Compound, System, Theory, Remark, "E_removal (easiest site found, any ligands from the surface) [eV]"
previously adsorbate-free (110) face of rutile-structure TiO₂ in which 2 chlorine atoms take the place of each of 2.6 oxygen atoms per nm², "removal of one surface atom as TiCl4(g), 1.15 nm² cell", rev-vdW-DF2//r²SCAN+rVV10, "not checked against measurements; a rebuilt layer, which a real surface needn't reach; an upper bound; sensitive to the slab's thickness", 3.69
fluorinated α-Al₂O₃(0001) (15.3 bridging F nm⁻²) after exchange of 0.7 O nm⁻² for 2 F apiece, "removal of one surface atom as AlF3(g), 1.37 nm² cell", rev-vdW-DF2//r²SCAN+rVV10, "not checked against measurements; a rebuilt layer, which a real surface needn't reach; an upper bound", 3.27
"Si(110), with one H on each top Si atom, after replacing 7.2 H per nm² by F", "removal of one surface atom as SiF(g), 1.25 nm² cell", HSE06//r²SCAN+rVV10, not checked against measurements; an upper bound, 5.14
pristine monoclinic HfO₂(1̄11) slab after adding 1.5 HBr per nm² as adsorbate, "removal of one surface atom as H2O(g), 1.31 nm² cell", rev-vdW-DF2//r²SCAN+rVV10, not checked against measurements; an upper bound, 2.54
"O-covered Al(110) at a coverage of 13.3 O atoms/nm², starting from the clean surface", "removal of one surface atom as AlO(g), 0.90 nm² cell", rev-vdW-DF2//r²SCAN+rVV10, "not checked against measurements; a rebuilt layer, which a real surface needn't reach; an upper bound", 6.53
rearranged configuration of a-SiO₂ with surface OH after HCl adsorption at 0.7 molecules/nm², "removal of one surface atom as H2O(g), 1.45 nm² cell", r²SCAN+rVV10, not checked against measurements; an upper bound; one patch of a glass that a learned potential made, 0.69
"H-covered Cu(100) at a coverage of 3.9 H atoms/nm², starting from the clean surface", "removal of one surface atom as CuH(g), 1.01 nm² cell", rev-vdW-DF2//r²SCAN+rVV10, not checked against measurements; an upper bound, 3.39
"H-covered Mo(110) at a coverage of 10.7 H atoms/nm², starting from the clean surface", "removal of one surface atom as Mo(g), 0.84 nm² cell", r²SCAN+rVV10, not checked against measurements; an upper bound, 7.55